Calculated properties

DFT-r2SCAN run on Ni₆Ge₂B in P6̄2m finished: ε′(633 nm) = 1.9, optical dielectric constant (imaginary part, 633 nm) = 24
DFT-r2SCAN run on ScZnAl₂ in P4/mmm finished: ε′(633 nm) = 7.7, optical dielectric constant (imaginary part, 633 nm) = 28
DFT-r2SCAN run on BiSc₆Se₂S₃ in C2/m finished: ε′(633 nm) = -0.55, optical dielectric constant (imaginary part, 633 nm) = 9.9
DFT-r2SCAN run on Zr₂As₂TeSe in Imm2 finished: ε′(633 nm) = 7.5, optical dielectric constant (imaginary part, 633 nm) = 14
DFT-r2SCAN run on Ni₁₀Ga₆B in P3̄1m finished: ε′(633 nm) = -1.3, optical dielectric constant (imaginary part, 633 nm) = 16
DFT-r2SCAN run on Li3NdBi2 in P-3m1 finished: ε′(633 nm) = 8.3, optical dielectric constant (imaginary part, 633 nm) = 15
DFT-r2SCAN run on NiAu2Zn in Fm-3m finished: ε′(633 nm) = -8.5, optical dielectric constant (imaginary part, 633 nm) = 16
DFT-r2SCAN run on Ag₄Bi₃InS₈ in R3̄m finished: ε′(633 nm) = 20, optical dielectric constant (imaginary part, 633 nm) = 8.3
DFT-r2SCAN run on Dy₅Mg₂₄ in I4̄3m finished: ε′(633 nm) = -18, optical dielectric constant (imaginary part, 633 nm) = 17
DFT-r2SCAN run on Mg12AgIn3 in P4/mmm finished: ε′(633 nm) = -28, optical dielectric constant (imaginary part, 633 nm) = 13
DFT-r2SCAN run on CaAg₃Ga₂ in Cmmm finished: ε′(633 nm) = -8.9, optical dielectric constant (imaginary part, 633 nm) = 13
DFT-r2SCAN run on LaNi6Sn6 in Immm finished: ε′(633 nm) = 2.7, optical dielectric constant (imaginary part, 633 nm) = 19
DFT-r2SCAN run on Hf₂ZrNi₉ in P4/mmm finished: ε′(633 nm) = 17, optical dielectric constant (imaginary part, 633 nm) = 40
DFT-r2SCAN run on La₃Au₄Zn₄ in Immm finished: ε′(633 nm) = -8.3, optical dielectric constant (imaginary part, 633 nm) = 13
DFT-r2SCAN run on L12 NiPd₃ finished: ε′(633 nm) = -19, optical dielectric constant (imaginary part, 633 nm) = 19
DFT-r2SCAN run on YPd5As2 in Immm finished: ε′(633 nm) = -2.9, optical dielectric constant (imaginary part, 633 nm) = 14